compound & case & theory & remark & result \\
\hline
interstitial H atom close to the interface between SiO$_2$ and 4H-SiC(1$\bar{1}$00) & 2.9 Å into the 4H-SiC from interface 1, bonded to 1 C + 1 Si at charge +1, bonded to 3 Si at charge -1 & r2SCAN & one site in one model; shallow levels aren't counted; its depth differs with its charge & stable charge with the Fermi level at the VBM of 4H-SiC 1 e; stable charge with the Fermi level at the CBM of 4H-SiC -1 e \\
the gas-phase ion-pair formation e⁻ + dmp → CH2NMe2⁻ + C2H4⁺ + e⁻ & parent molecule: 3-dimethylaminopropyl radical & PBE0-D3(BJ)//ωB97X-D3(BJ) & not checked against measurements & thermochemical threshold energy at 0 K 11.39 eV \\
4H-silicon carbide & complex formed by interstitial hydrogen and interstitial hydrogen, 4H polytype, charge -1, spin 1/2, about C1 symmetry, nucleus: H with 3 Si at 1.90 to 1.97 Å and 3 C at 2.00 to 2.12 Å, part of the defect and with the most spin & HSE06 & this charge is never the stable one & principal ¹H hyperfine value (smallest in size) 1003 MHz; principal ¹H hyperfine value (middle in size) 1004 MHz; principal ¹H hyperfine value (largest in size) 1006 MHz \\
Cl–V pair (neutral atoms, isolated) & lowest electronic state found, relative to the separate atoms & scalar-relativistic r2SCAN & not checked against measurements & interaction energy (0.2 Å apart) 7567.6 eV; interaction energy (0.25 Å apart) 4853.5 eV; interaction energy (0.3 Å apart) 3193.6 eV; interaction energy (0.35 Å apart) 2177.4 eV; interaction energy (0.4 Å apart) 1541.3 eV; interaction energy (0.45 Å apart) 1118.2 eV \\